| Crystal | Space group | Method | Result |
|---|---|---|---|
| BaGa2Ge2 | I4/mmm | PBE | mass density 5.81 g cm⁻³; formation energy ΔEcp relative to the most competing phases 51 meV/atom; cohesive energy (E_coh) 3.29 eV/atom; DOS(EF) 0.39 per eV per atom |
| Cs2PoF6 | P-3m1 | r2SCAN | mass density 5.26 g cm⁻³; formation energy ΔEcp relative to the most competing phases -15 meV/atom; cohesive energy (E_coh) 3.71 eV/atom |
| Lu3H4Br2 | P-3m1 | r²SCAN+rVV10 | mass density 8.09 g cm⁻³; formation energy ΔEcp relative to the most competing phases 5 meV/atom; cohesive energy (E_coh) 4.06 eV/atom; DOS(EF) 0.13 per eV per atom |
| Rb2W4O13 | P1 | r2SCAN | mass density 6.58 g cm⁻³; formation energy ΔEcp relative to the most competing phases -17 meV/atom; cohesive energy (E_coh) 6.07 eV/atom |